When Sb2Al3As5 (R3m, No. 160) is calculated with SevenNet-0 (machine-learned potential), the wavenumber of the lowest-lying optical phonon at the Brillouin zone centre (negative if imaginary) is 12.90 1/cm.
When 2H-WSe2 (P6_3/mmc, No. 194) is calculated with PBE+D3(BJ), the wavenumber of the lowest-lying optical phonon at the Brillouin zone centre (negative if imaginary) is 26.56 1/cm, the average high-frequency dielectric constant is 13.09 and the isotropically averaged refractive index n(λ → ∞) is 3.617. As measured, WSe2 (P63/mmc) has a refractive index of 4.5.
We ran PET-OMat-S (machine-learned potential) on AlGa2TlP4 (Pm, No. 6) and found that its wavenumber of the lowest-lying optical phonon at the Brillouin zone centre (negative if imaginary) is 41.45 1/cm.
We ran DFT (r2SCAN) on a sheet of GaTe (biaxial in-plane strain ε = +6%) and found that its wavenumber of the lowest-lying optical phonon at the Brillouin zone centre (negative if imaginary) is 45.49 1/cm.